Compound	Symmetry	System	Theory	Remark	Result
NaCl-type YSe	-	-	PBEsol + Boltzmann transport with electron-phonon scattering	the same calculation in r2SCAN missed its lab check on Hall coefficients for a constant mean free path; the lattice has imaginary phonons at 295 K in one or more functionals; the phonons aren't converged	ordinary weak-field Hall coefficient at 295 K (negative if electron-like) -2.36 ×10⁻¹⁰ m³/C; phonon-limited Hall mobility at 295 K 8.5 cm²/(V s)
TaNiP	Pnma	r2SCAN structure, axes b < a < c	HSE06 + Boltzmann transport with a constant mean free path	the same calculation in r2SCAN missed its lab check	ordinary weak-field Hall coefficient at 295 K (negative if electron-like) (field along a) 25.9 ×10⁻¹⁰ m³/C; ordinary weak-field Hall coefficient at 295 K (negative if electron-like) (field along b) 43.5 ×10⁻¹⁰ m³/C; ordinary weak-field Hall coefficient at 295 K (negative if electron-like) (field along c) -18.6 ×10⁻¹⁰ m³/C; ordinary weak-field Hall coefficient at 295 K (negative if electron-like) (averaged over directions) 17.0 ×10⁻¹⁰ m³/C
SrPtAs	P6₃/mmc, no. 194	r2SCAN structure	LAK + Boltzmann transport with a constant relaxation time	the same calculation in r2SCAN missed its lab check on Hall coefficients for a constant mean free path; so anisotropic that a polycrystal's value can lie far from the mean	ordinary weak-field Hall coefficient at 295 K (negative if electron-like) (field along a) 2.80 ×10⁻¹⁰ m³/C; ordinary weak-field Hall coefficient at 295 K (negative if electron-like) (field along c) 5.30 ×10⁻¹⁰ m³/C; ordinary weak-field Hall coefficient at 295 K (negative if electron-like) (averaged over directions) 3.63 ×10⁻¹⁰ m³/C
Y₅Pd₂In₄	Pbam, no. 55	r2SCAN structure, axes c < a < b	PBEsol + Boltzmann transport with a constant mean free path	the same calculation in r2SCAN missed its lab check; a component's sign depends on the scattering that is assumed; so anisotropic that a polycrystal's value can lie far from the mean	ordinary weak-field Hall coefficient at 295 K (negative if electron-like) (field along a) -4.95 ×10⁻¹⁰ m³/C; ordinary weak-field Hall coefficient at 295 K (negative if electron-like) (field along b) 0.116 ×10⁻¹⁰ m³/C; ordinary weak-field Hall coefficient at 295 K (negative if electron-like) (field along c) 0.865 ×10⁻¹⁰ m³/C; ordinary weak-field Hall coefficient at 295 K (negative if electron-like) (averaged over directions) -1.32 ×10⁻¹⁰ m³/C
BaMgSi	P4/nmm	r2SCAN structure	HSE06 + Boltzmann transport with a constant mean free path	the same calculation in r2SCAN missed its lab check; its Fermi surface is small, so slight doping could change this greatly; the mean Hall coefficient's sign depends on the scattering that is assumed; so anisotropic that a polycrystal's value can lie far from the mean	ordinary weak-field Hall coefficient at 295 K (negative if electron-like) (field along a) 3.94 ×10⁻¹⁰ m³/C; ordinary weak-field Hall coefficient at 295 K (negative if electron-like) (field along c) 22.4 ×10⁻¹⁰ m³/C; ordinary weak-field Hall coefficient at 295 K (negative if electron-like) (averaged over directions) 10.1 ×10⁻¹⁰ m³/C
Hf2Cd	I4/mmm	r2SCAN structure	r²SCAN + Boltzmann transport with a constant relaxation time	this method missed its lab check on Hall coefficients for a constant mean free path; a component's sign depends on the scattering that is assumed	ordinary weak-field Hall coefficient at 295 K (negative if electron-like) (field along a) 14.1 ×10⁻¹⁰ m³/C; ordinary weak-field Hall coefficient at 295 K (negative if electron-like) (field along c) 0.765 ×10⁻¹⁰ m³/C; ordinary weak-field Hall coefficient at 295 K (negative if electron-like) (averaged over directions) 9.65 ×10⁻¹⁰ m³/C
La2MgNi2	P4/mbm	r2SCAN structure	LAK + Boltzmann transport with a constant mean free path	the same calculation in r2SCAN missed its lab check	ordinary weak-field Hall coefficient at 295 K (negative if electron-like) (field along a) -1.35 ×10⁻¹⁰ m³/C; ordinary weak-field Hall coefficient at 295 K (negative if electron-like) (field along c) -1.54 ×10⁻¹⁰ m³/C; ordinary weak-field Hall coefficient at 295 K (negative if electron-like) (averaged over directions) -1.41 ×10⁻¹⁰ m³/C
SrZn₁₁	I4₁/amd, no. 141	r2SCAN structure	LAK + Boltzmann transport with a constant mean free path	the same calculation in r2SCAN missed its lab check; the mean Hall coefficient's sign depends on the scattering that is assumed	ordinary weak-field Hall coefficient at 295 K (negative if electron-like) (field along a) 2.53 ×10⁻¹⁰ m³/C; ordinary weak-field Hall coefficient at 295 K (negative if electron-like) (field along c) 0.260 ×10⁻¹⁰ m³/C; ordinary weak-field Hall coefficient at 295 K (negative if electron-like) (averaged over directions) 1.77 ×10⁻¹⁰ m³/C
BaRh₂Si₂	P2₁/c, no. 14	r2SCAN structure, axes b < c < a	LAK + Boltzmann transport with a constant relaxation time	the same calculation in r2SCAN missed its lab check on Hall coefficients for a constant mean free path; the mean Hall coefficient's sign depends on the scattering that is assumed; so anisotropic that a polycrystal's value can lie far from the mean	ordinary weak-field Hall coefficient at 295 K (negative if electron-like) (averaged over directions) -1.64 ×10⁻¹⁰ m³/C
ZrCo₃B₂	R3̄m, no. 166	r2SCAN structure	HSE06 + Boltzmann transport with a constant relaxation time	the same calculation in r2SCAN missed its lab check on Hall coefficients for a constant mean free path; so anisotropic that a polycrystal's value can lie far from the mean	ordinary weak-field Hall coefficient at 295 K (negative if electron-like) (field along a) 3.31 ×10⁻¹⁰ m³/C; ordinary weak-field Hall coefficient at 295 K (negative if electron-like) (field along c) -1.51 ×10⁻¹⁰ m³/C; ordinary weak-field Hall coefficient at 295 K (negative if electron-like) (averaged over directions) 1.70 ×10⁻¹⁰ m³/C
LaPdTl	P6̄2m, no. 189	r2SCAN structure	PBEsol + Boltzmann transport with a constant relaxation time	the same calculation in r2SCAN missed its lab check on Hall coefficients for a constant mean free path; so anisotropic that a polycrystal's value can lie far from the mean	ordinary weak-field Hall coefficient at 295 K (negative if electron-like) (field along a) 2.44 ×10⁻¹⁰ m³/C; ordinary weak-field Hall coefficient at 295 K (negative if electron-like) (field along c) 16.8 ×10⁻¹⁰ m³/C; ordinary weak-field Hall coefficient at 295 K (negative if electron-like) (averaged over directions) 7.23 ×10⁻¹⁰ m³/C
SrPdIn2	Cmcm	r2SCAN structure, axes a < c < b	PBEsol + Boltzmann transport with a constant relaxation time	the same calculation in r2SCAN missed its lab check on Hall coefficients for a constant mean free path	ordinary weak-field Hall coefficient at 295 K (negative if electron-like) (field along a) -0.142 ×10⁻¹⁰ m³/C; ordinary weak-field Hall coefficient at 295 K (negative if electron-like) (field along b) 4.42 ×10⁻¹⁰ m³/C; ordinary weak-field Hall coefficient at 295 K (negative if electron-like) (field along c) 1.36 ×10⁻¹⁰ m³/C; ordinary weak-field Hall coefficient at 295 K (negative if electron-like) (averaged over directions) 1.88 ×10⁻¹⁰ m³/C
L12 Al₃Zr	-	r2SCAN structure	PBEsol + Boltzmann transport with a constant relaxation time	the same calculation in r2SCAN missed its lab check on Hall coefficients for a constant mean free path	ordinary weak-field Hall coefficient at 295 K (negative if electron-like) -2.11 ×10⁻¹⁰ m³/C
Ba₂Nb₅O₉	P4/mmm, no. 123	r2SCAN structure	LAK + Boltzmann transport with a constant relaxation time	the same calculation in r2SCAN missed its lab check on Hall coefficients for a constant mean free path; so anisotropic that a polycrystal's value can lie far from the mean	ordinary weak-field Hall coefficient at 295 K (negative if electron-like) (field along a) -7.19 ×10⁻¹⁰ m³/C; ordinary weak-field Hall coefficient at 295 K (negative if electron-like) (field along c) -3.04 ×10⁻¹⁰ m³/C; ordinary weak-field Hall coefficient at 295 K (negative if electron-like) (averaged over directions) -5.81 ×10⁻¹⁰ m³/C
CsCl-type AuCd	-	r2SCAN structure	PBEsol + Boltzmann transport with a constant relaxation time	the same calculation in r2SCAN missed its lab check on Hall coefficients for a constant mean free path; the lattice has imaginary phonons at 295 K in one or more functionals; the mean Hall coefficient's sign depends on the scattering that is assumed	ordinary weak-field Hall coefficient at 295 K (negative if electron-like) -0.023 ×10⁻¹⁰ m³/C
YPdTl	P6̄2m, no. 189	r2SCAN structure	HSE06 + Boltzmann transport with a constant mean free path	the same calculation in r2SCAN missed its lab check; a component's sign depends on the scattering that is assumed; so anisotropic that a polycrystal's value can lie far from the mean	ordinary weak-field Hall coefficient at 295 K (negative if electron-like) (field along a) -0.884 ×10⁻¹⁰ m³/C; ordinary weak-field Hall coefficient at 295 K (negative if electron-like) (field along c) 10.6 ×10⁻¹⁰ m³/C; ordinary weak-field Hall coefficient at 295 K (negative if electron-like) (averaged over directions) 2.95 ×10⁻¹⁰ m³/C
LuB₂C₂	P4/mbm, no. 127	r2SCAN structure	HSE06 + Boltzmann transport with a constant mean free path	the same calculation in r2SCAN missed its lab check	ordinary weak-field Hall coefficient at 295 K (negative if electron-like) (field along a) -3.02 ×10⁻¹⁰ m³/C; ordinary weak-field Hall coefficient at 295 K (negative if electron-like) (field along c) -1.40 ×10⁻¹⁰ m³/C; ordinary weak-field Hall coefficient at 295 K (negative if electron-like) (averaged over directions) -2.48 ×10⁻¹⁰ m³/C
Lu4Ru7Ge6	Im-3m	r2SCAN structure	r²SCAN + Boltzmann transport with a constant mean free path	this method missed its lab check; the mean Hall coefficient's sign depends on the scattering that is assumed; the bands' parts of the mean Hall coefficient nearly cancel, so unequal scattering could change even its sign	ordinary weak-field Hall coefficient at 295 K (negative if electron-like) 1.19 ×10⁻¹⁰ m³/C
LuB₁₂	Fm3̄m, no. 225	r2SCAN structure	r²SCAN + SOC + Boltzmann transport with a constant mean free path	the same calculation in r2SCAN missed its lab check	ordinary weak-field Hall coefficient at 295 K (negative if electron-like) -4.66 ×10⁻¹⁰ m³/C
OsO2	P42/mnm	r2SCAN structure	r²SCAN + Boltzmann transport with a constant mean free path	this method missed its lab check; a component's sign depends on the scattering that is assumed	ordinary weak-field Hall coefficient at 295 K (negative if electron-like) (field along a) 4.74 ×10⁻¹⁰ m³/C; ordinary weak-field Hall coefficient at 295 K (negative if electron-like) (field along c) 2.99 ×10⁻¹⁰ m³/C; ordinary weak-field Hall coefficient at 295 K (negative if electron-like) (averaged over directions) 4.16 ×10⁻¹⁰ m³/C
ZrTi₂O	Cmmm, no. 65	r2SCAN structure, axes c < a < b	PBEsol + Boltzmann transport with a constant relaxation time	the same calculation in r2SCAN missed its lab check on Hall coefficients for a constant mean free path; the mean Hall coefficient's sign depends on the scattering that is assumed	ordinary weak-field Hall coefficient at 295 K (negative if electron-like) (field along a) -2.39 ×10⁻¹⁰ m³/C; ordinary weak-field Hall coefficient at 295 K (negative if electron-like) (field along b) 4.37 ×10⁻¹⁰ m³/C; ordinary weak-field Hall coefficient at 295 K (negative if electron-like) (field along c) -2.19 ×10⁻¹⁰ m³/C; ordinary weak-field Hall coefficient at 295 K (negative if electron-like) (averaged over directions) -0.071 ×10⁻¹⁰ m³/C
RhBi2	P-1	r2SCAN structure, axes a < b < c	HSE06 + Boltzmann transport with a constant mean free path	the same calculation in r2SCAN missed its lab check; without dispersion, so weakly bound layers or chains may lie too far apart; a component's sign depends on the scattering that is assumed	ordinary weak-field Hall coefficient at 295 K (negative if electron-like) (averaged over directions) 22.0 ×10⁻¹⁰ m³/C
Nb₂Be₁₇	R3̄m, no. 166	r2SCAN structure	HSE06 + Boltzmann transport with a constant relaxation time	the same calculation in r2SCAN missed its lab check on Hall coefficients for a constant mean free path	ordinary weak-field Hall coefficient at 295 K (negative if electron-like) (field along a) 4.79 ×10⁻¹⁰ m³/C; ordinary weak-field Hall coefficient at 295 K (negative if electron-like) (field along c) 1.11 ×10⁻¹⁰ m³/C; ordinary weak-field Hall coefficient at 295 K (negative if electron-like) (averaged over directions) 3.56 ×10⁻¹⁰ m³/C
MgPd₅P	P4/mmm, no. 123	r2SCAN structure	r²SCAN + Boltzmann transport with a constant relaxation time	this method missed its lab check on Hall coefficients for a constant mean free path; the mean Hall coefficient's sign depends on the scattering that is assumed	ordinary weak-field Hall coefficient at 295 K (negative if electron-like) (field along a) 1.07 ×10⁻¹⁰ m³/C; ordinary weak-field Hall coefficient at 295 K (negative if electron-like) (field along c) -3.23 ×10⁻¹⁰ m³/C; ordinary weak-field Hall coefficient at 295 K (negative if electron-like) (averaged over directions) -0.362 ×10⁻¹⁰ m³/C
LaNiZn	P-62m	r2SCAN structure	r²SCAN + Boltzmann transport with a constant mean free path	this method missed its lab check; the bands' parts of the mean Hall coefficient nearly cancel, so unequal scattering could change even its sign	ordinary weak-field Hall coefficient at 295 K (negative if electron-like) (field along a) -1.62 ×10⁻¹⁰ m³/C; ordinary weak-field Hall coefficient at 295 K (negative if electron-like) (field along c) 2.29 ×10⁻¹⁰ m³/C; ordinary weak-field Hall coefficient at 295 K (negative if electron-like) (averaged over directions) -0.316 ×10⁻¹⁰ m³/C
SrAlGe	P6̄m2, no. 187	r2SCAN structure	r²SCAN + Boltzmann transport with a constant mean free path	this method missed its lab check; the lattice has imaginary phonons at 295 K in one or more functionals; the mean Hall coefficient's sign depends on the scattering that is assumed	ordinary weak-field Hall coefficient at 295 K (negative if electron-like) (field along a) -0.345 ×10⁻¹⁰ m³/C; ordinary weak-field Hall coefficient at 295 K (negative if electron-like) (field along c) -2.71 ×10⁻¹⁰ m³/C; ordinary weak-field Hall coefficient at 295 K (negative if electron-like) (averaged over directions) -1.13 ×10⁻¹⁰ m³/C
LiPt₃B	P6̄2m, no. 189	r2SCAN structure	LAK + Boltzmann transport with a constant relaxation time	the same calculation in r2SCAN missed its lab check on Hall coefficients for a constant mean free path; so anisotropic that a polycrystal's value can lie far from the mean	ordinary weak-field Hall coefficient at 295 K (negative if electron-like) (field along a) 1.34 ×10⁻¹⁰ m³/C; ordinary weak-field Hall coefficient at 295 K (negative if electron-like) (field along c) -3.33 ×10⁻¹⁰ m³/C; ordinary weak-field Hall coefficient at 295 K (negative if electron-like) (averaged over directions) -0.214 ×10⁻¹⁰ m³/C
LaI2	I4/mmm	r2SCAN structure	HSE06 + Boltzmann transport with a constant mean free path	the same calculation in r2SCAN missed its lab check; without dispersion, so weakly bound layers or chains may lie too far apart; the mean Hall coefficient's sign depends on the scattering that is assumed; so anisotropic that a polycrystal's value can lie far from the mean; numerically unsure, as it hardly conducts in one direction	ordinary weak-field Hall coefficient at 295 K (negative if electron-like) (field along a) 3.60 ×10⁻¹⁰ m³/C; ordinary weak-field Hall coefficient at 295 K (negative if electron-like) (field along c) 6.34 ×10⁻¹⁰ m³/C; ordinary weak-field Hall coefficient at 295 K (negative if electron-like) (averaged over directions) 4.52 ×10⁻¹⁰ m³/C
Y2CoGa8	P4/mmm	r2SCAN structure	PBEsol + Boltzmann transport with a constant relaxation time	the same calculation in r2SCAN missed its lab check on Hall coefficients for a constant mean free path; so anisotropic that a polycrystal's value can lie far from the mean	ordinary weak-field Hall coefficient at 295 K (negative if electron-like) (field along a) -1.90 ×10⁻¹⁰ m³/C; ordinary weak-field Hall coefficient at 295 K (negative if electron-like) (field along c) -3.34 ×10⁻¹⁰ m³/C; ordinary weak-field Hall coefficient at 295 K (negative if electron-like) (averaged over directions) -2.38 ×10⁻¹⁰ m³/C
OsAl	Pm3̄m, no. 221	r2SCAN structure	LAK + Boltzmann transport with a constant relaxation time	the same calculation in r2SCAN missed its lab check on Hall coefficients for a constant mean free path	ordinary weak-field Hall coefficient at 295 K (negative if electron-like) 1.57 ×10⁻¹⁰ m³/C
Sr2Au6Ga3	R-3c	r2SCAN structure	LAK + Boltzmann transport with a constant mean free path	the same calculation in r2SCAN missed its lab check	ordinary weak-field Hall coefficient at 295 K (negative if electron-like) (field along a) -11.4 ×10⁻¹⁰ m³/C; ordinary weak-field Hall coefficient at 295 K (negative if electron-like) (field along c) -4.11 ×10⁻¹⁰ m³/C; ordinary weak-field Hall coefficient at 295 K (negative if electron-like) (averaged over directions) -8.94 ×10⁻¹⁰ m³/C
YTe₃	Cmcm, no. 63	r2SCAN structure, axes a < c < b	r²SCAN + Boltzmann transport with a constant relaxation time	this method missed its lab check on Hall coefficients for a constant mean free path; without dispersion, so weakly bound layers or chains may lie too far apart; so anisotropic that a polycrystal's value can lie far from the mean; numerically unsure, as it hardly conducts in one direction	ordinary weak-field Hall coefficient at 295 K (negative if electron-like) (field along a) -3.51 ×10⁻¹⁰ m³/C; ordinary weak-field Hall coefficient at 295 K (negative if electron-like) (field along b) 0.595 ×10⁻¹⁰ m³/C; ordinary weak-field Hall coefficient at 295 K (negative if electron-like) (field along c) -6.86 ×10⁻¹⁰ m³/C; ordinary weak-field Hall coefficient at 295 K (negative if electron-like) (averaged over directions) -3.26 ×10⁻¹⁰ m³/C